Crystal & System & Functional & Remark & Result \\
\hline
thorium at the Σ3 (112)[1$\bar{1}$0] symmetric tilt grain boundary in fcc iridium & solute coverage of one atom per 0.72 nm² & r2SCAN & this method missed its lab check & segregation energy at the most stable site, relative to a substitutional site in bulk Ir (negative = favorable segregation) -1.89 eV \\
Cu at the coincidence interface of Ir(111) with Ti-terminated TiN(111) & one solute atom per 1.02 nm², matched at 16:13 surface cells, rotated by 13.9°, TiN strained by 0.8% and 0.8% & RPBE & not checked against measurements; an idealized interface, with no sites tried inside the TiN & segregation energy at the most stable site, relative to a substitutional site in bulk Ir (negative = favorable segregation) -0.24 eV \\
O at the coherent interface of Ir(111) with Ru(0001) & one solute atom per 0.77 nm², matched at 1:1 surface cells, rotated by 0°, Ru strained by 0.5% and 0.5% & PBEsol & not checked against measurements; an idealized interface, with no sites tried inside the Ru & segregation energy at the most stable site, relative to a substitutional site in bulk Ir (negative = favorable segregation) -0.79 eV \\
sulfur at the coincidence-lattice interface of iridium (111) with the aluminum-terminated (0001) face of α-phase Al$_{2}$O$_{3}$ & substitutional on Ir (2.7 Å from the interface plane, one solute per 0.77 nm²), 3:1 commensurate cells, misorientation 30°, Al$_{2}$O$_{3}$ strains -1.1% and -1.1% & r2SCAN & not checked against measurements; an idealized interface, with no sites tried inside the Al2O3; the cell's two interfaces act on each other across the thin layer & segregation energy relative to a substitutional site in bulk Ir (negative = favorable segregation) -0.41 eV \\
F at the Ir/TaN coincidence phase boundary, (111) plane of Ir against the Ta-terminated (0001) plane of WC-type TaN & 1.02 nm² of interface per solute atom, surface cell ratio 16:13, relative rotation 13.9°, residual TaN strain 2.7% / 2.7% & PBEsol & not checked against measurements; an idealized interface, with no sites tried inside the TaN & segregation energy at the most stable site, relative to a substitutional site in bulk Ir (negative = favorable segregation) -4.11 eV \\
O at the coincidence interface of Ir(111) with two sheets of graphene & most stable interstitial site, one solute atom per 0.83 nm², matched at 13:16 surface cells, rotated by 13.9°, graphene strained by -0.5% and -0.5% & r2SCAN+rVV10 & not checked against measurements; an idealized interface, with no sites tried inside the graphene & segregation energy relative to a substitutional site in bulk Ir (negative = favorable segregation) -3.70 eV \\
cobalt at the coincidence interface of iridium (111) with silicon-terminated 3C-SiC(111) & 0.77 nm² of interface per solute atom, surface cell ratio 4:3, relative rotation 30°, residual SiC strain 1.9% / 1.9% & RPBE & not checked against measurements; an idealized interface, with no sites tried inside the SiC & segregation energy at the most stable site, relative to a substitutional site in bulk Ir (negative = favorable segregation) -0.17 eV \\
Ru at the coincidence interface of Ir(111) with O-terminated α-quartz SiO2(0001) & one solute atom per 0.83 nm², matched at 13:4 surface cells, rotated by 13.9°, SiO2 strained by -0.4% and -0.4% & r2SCAN & not checked against measurements; an idealized interface, with no sites tried inside the SiO2; the partner has distorted & segregation energy at the most stable site, relative to a substitutional site in bulk Ir (negative = favorable segregation) -0.39 eV \\